We ran rev-vdW-DF2 on the dissociation of adsorbed O2 into 2 O adatoms on Rh(111) with CH2CHCH2 preadsorbed at 2.0 nm⁻² (1.01 nm² cell) and found that its length of the breaking O-O bond at the TS is 1.63 Å, its magnitude of the imaginary vibrational wavenumber at the saddle point, slab kept rigid is 390 cm^-1, its Q_ads^TS (Bader, net) is -0.93 e and its zero-point vibrational energy correction to the forward reaction barrier is -0.03 eV.
We ran rev-vdW-DF2 on breakup of surface-bound O2 into 2 adsorbed O on RuAl(100) terminated by Al (remark: it probably has a faster way to split; the saddle is mainly another motion than the bond's breaking) and found that its length of the breaking O-O bond at the TS is 1.50 Å, its magnitude of the imaginary vibrational wavenumber at the saddle point, slab kept rigid is 30 cm^-1, its Q_ads^TS (Bader, net) is -1.66 e and its zero-point vibrational energy correction to the forward reaction barrier is -0.01 eV.